Calculations on the (11-20) surface of BaRhTeO6 (P312) (5.2 Å film) with DFT (PBEsol) yield a surface energy of 1.00 J/m².
Calculations on Al substituting for In (site 1 of 2) in Cu2HgIn2S5 (P1) (1 in 8) with DFT (r2SCAN) yield a substitution energy of -1.17 eV.
Calculations on the Ge1 Si1 Sn2(100) surface (#40) (8.5-Å-thick slab passivated with hydrogen) with hybrid DFT (HSE06) yield a theoretical band gap of 1.43 eV.
Calculations on a neutral Y monovacancy (V$_{Y}$) in Y-Cu-Ga compound YCu$_3$Ga$_2$ (#65) (36-site supercell) with hybrid DFT (HSE06) yield a density of states within about 0.4 eV of the Fermi level of 0.318 states/eV per atom.
With hybrid DFT (HSE06), we obtain for the (010) surface of LaRh6In5 (Cmmm) (6.8 Å film) a work function of 4.37 eV.
Calculations on Cd5 Se1 Te4 (#44) with DFT (r2SCAN) yield a volume of 33.9 Å³ per atom.
With DFT (r2SCAN), we obtain for the (001) surface of Ni4InSn6 (I-42m) (14.1 Å film) a density of states within about 0.2 eV of the Fermi level of 0.438 states/eV per atom.
Calculations on scandium hafnium phosphide (Sc$_2$HfP$_2$) (#127) with MACE-MPA-0 (machine-learned potential) yield a bulk modulus of 113 GPa.